Simulation summary

Formula & Theory & Result \\
\hline
oxygen on a monolayer of Al on Re(0001) & the mean of r²SCAN and BEEF-vdW & energy of adsorption of oxygen at 1/4 ML surface coverage -4.58 eV; incremental adsorption energy of O from 1/4 to 1/2 ML coverage -4.27 eV; differential O chemisorption energy (1/2 → 1 ML) -4.75 eV; frequency of the oxygen vibration normal to the surface at 1/4 ML coverage 473 cm-1; surface–subsurface layer swap energy with adsorbed O 1.1 eV per atom \\
O/Rh(111) (100 L O$_2$ at 300 K) & BEEF-vdW (VASP) & adsorption energy of the last-adsorbed oxygen atoms -1.22 eV; ⟨E$_{ads}$(O)⟩ -1.56 eV \\
Σ7(123) cobalt grain boundary with co-segregated interstitial sulfur (site 1) and interstitial phosphorus (site 2) & PET-OMATPES (a learned potential) & segregation energy per point defect -1.71 eV; grain boundary energy (GBE) -0.963 J/m2; GB excess volume 0.907 angstrom \\
Si hopping along Si⁰-Si¹⁺-O at a Si(111)/SiO2 interface, model A (entry 19: Si-Si 2.30 Å, Si-O-Si 135°) at -1.0% strain & PET-MAD (a learned potential) & E$_{form}$ vs. the atom in crystalline Si 2.90 eV; activation barrier E$_a$ for the diffusion jump 0.843 eV \\
(21$\bar{3}$0) grain boundary in Ru with interstitial S at site 2 & PET-MAD (a learned potential) & segregation energy per point defect -1.44 eV; grain boundary energy (GBE) 0.75 J/m2; GB excess volume 0.719 angstrom \\
Mo Σ3(112) with substitutional O at one expanded GB site in a cell of 2 times the boundary area & r²SCAN (our DFT code, on a learned potential's structure, grain ang: 15, mesh ang: 48, relaxed ang: 10) & segregation energy per point defect -0.145 eV \\
P hopping along Si³⁺-O-Si⁴⁺ at a Si(001)/SiO2 interface, model B (across 10: Si-O-Si 138°) & PET-MAD (a learned potential) & energy difference for the hop (final minus initial) 0.0303 eV; activation barrier E$_a$ for the diffusion jump 1.03 eV \\
Σ7 (111) Cu twist grain boundary with V_Cu at both the roomy and the tight site & LDA (CP2K, unrelaxed, basis: double-ζ polarised) & specific grain boundary resistance 0.2988 fΩ m² \\
O hopping along Si⁰-Si³⁺-SiH2(for O) at a thick Si(001)/SiO2 interface, model F (entry 7: Si-Si 2.35 Å, Si-O-Si 131°) & PET-MAD (a learned potential) & energy difference for the hop (final minus initial) 0.582 eV; activation barrier E$_a$ for the diffusion jump 1.64 eV \\
oxygen on Fe(110) at +8% strain & the mean of r²SCAN and BEEF-vdW & energy of adsorption of oxygen at 1/4 ML surface coverage -3.55 eV; incremental adsorption energy of O from 1/4 to 1/2 ML coverage -2.60 eV; differential O chemisorption energy (1/2 → 1 ML) -1.61 eV; work-function change Δφ at 1/4 monolayer 0.60 eV; frequency of the oxygen vibration normal to the surface at 1/4 ML coverage 445 cm-1; surface–subsurface layer swap energy with adsorbed O 0.00 eV per atom \\
C for Si in plane 1 (site 1, with 1 Ti and 4 Si as neighbours) at a contact of amorphous Ti0.50Si0.50 on Si, wide sample 10 & r²SCAN & ΔV (doped − undoped) -11.3 Å3; residual energy after dopant removal 0.00036 eV; unsigned residual change in volume following dopant removal 0.088 Å3 \\
P-for-Si substitution in layer 3 of a-Ti$_{0.50}$(Si,Ge)0.50/Si$_{0.5}$Ge$_{0.5}$ interface sample 4 (site 2, NN: 1 Ge + 3 Si) & r²SCAN (VASP, relaxed) & bulk-to-site segregation energy -0.262 eV; ΔSBH for electrons -0.137 eV; ΔV (doped − undoped) 8.33 Å3 \\
Ga-for-Si substitution in layer 1 of a-Ti$_{0.50}$(Si,Ge)0.50/Si$_{0.5}$Ge$_{0.5}$ interface sample 5 (site 1, NN: 2 Ge + 2 Si) & PET-MAD (a learned potential, unrelaxed) & bulk-to-site segregation energy -0.0467 eV \\
(11$\bar{2}$2) grain boundary in Ru with interstitial C at site 2 & LDA (SIESTA, unrelaxed, minimal basis) & specific grain boundary resistance 0.3854 fΩ m² \\
the insertion of BCl into H3Si-SiH2Cl & OrbMol (a learned potential, on PBE0 structures) & ΔE‡ for insertion 12.01 kJ/mol; overall reaction energy -221.00 kJ/mol; singlet–triplet separation of the inserting reagent 203.64 kJ/mol \\
chemisorbed O on 1 ML of Ir on Pt-covered Pd(111) strained by +4% & the mean of r²SCAN and BEEF-vdW & energy of adsorption of oxygen at 1/4 ML surface coverage -2.56 eV; incremental adsorption energy of O from 1/4 to 1/2 ML coverage -1.73 eV; differential O chemisorption energy (1/2 → 1 ML) -1.30 eV; work-function change Δφ at 1/4 monolayer -0.05 eV; frequency of the oxygen vibration normal to the surface at 1/4 ML coverage 379 cm-1; surface–subsurface layer swap energy with adsorbed O 0.21 eV per atom \\
Σ3(111) grain boundary in Cu with C in hole 1 and O for its roomy atom and its tight atom taken out, in a 7-fold cell & LDA (CP2K, on a learned potential's structure, mesh ang: 20, transmission mesh ang: 65) & specific grain boundary resistance 0.5642 fΩ m² \\
oxygen adsorbed on +4.1%-strained Be(0001) with a subsurface Ni layer & PET-MAD (a learned potential) & energy of adsorption of oxygen at 1/4 ML surface coverage -5.34 eV; incremental adsorption energy of O from 1/4 to 1/2 ML coverage -5.47 eV; differential O chemisorption energy (1/2 → 1 ML) -4.34 eV; frequency of the oxygen vibration normal to the surface at 1/4 ML coverage 481 cm-1 \\
O-doped Ir Σ3(112) grain boundary (interstitial site 1) & LDA (CP2K, unrelaxed, basis: double-ζ polarised) & specific grain boundary resistance 0.4862 fΩ m² \\
Pt migration along the O-Si⁴⁺-O path in amorphous SiO$_2$ (model C, around site 60, Si-O-Si angles 131° and 129°) & PET-MAD (a learned potential) & E$_{form}$ vs. the atom in crystalline Si 3.51 eV; activation barrier E$_a$ for the diffusion jump 2.72 eV \\
Σ = 13 (510) boundary in molybdenum modeled in a cell enlarged 3-fold with an atom missing from the crowded site & PET-MAD (a learned potential) & segregation energy per point defect -0.39 eV; grain boundary energy (GBE) 2.16 J/m2; GB excess volume 0.272 angstrom \\
sample 12 of the a-Ti$_{0.50}$(Si,Ge)0.50/Si$_{0.5}$Ge$_{0.5}$ contact stack with Sb in place of Si in the amorphous layer (site 6, coordination shell of 4 Ti, 1 Ge and 1 Si) & r²SCAN (VASP, relaxed, force limit: 0.01) & bulk-to-site segregation energy -0.798 eV; ΔSBH for electrons 0.0199 eV; ΔV (doped − undoped) 10.3 Å3 \\
interstitial B in an amorphous Co$_{0.50}$Si$_{0.50}$ contact film on Si (site 1, coordinated to 2 Co, sample 4) & r²SCAN (VASP, relaxed) & bulk-to-site segregation energy 0.344 eV; ΔSBH for electrons 0.111 eV; ΔV (doped − undoped) 2.69 Å3 \\
a Σ5(210) grain boundary in Rh with S in hole 1 and C in hole 2 & PET-MAD (a learned potential, grain ang: 13, relaxed ang: 8) & segregation energy per point defect -0.954 eV; grain boundary energy (GBE) -0.505 J/m2; GB excess volume 1.88 angstrom \\